compound, symmetry, functional, result
inverse trirutile Cr2WO6, P42/mnm, "HSE06, on the structure from r²SCAN+U+rVV10", optical permittivity ε_opt 5.62
Zn2(BO3)(OH), P2_1, r2SCAN, ρ 3.65 g/cm^3; energy relative to competing phases 9 meV atom⁻¹; atomization energy per atom 4.69 eV atom⁻¹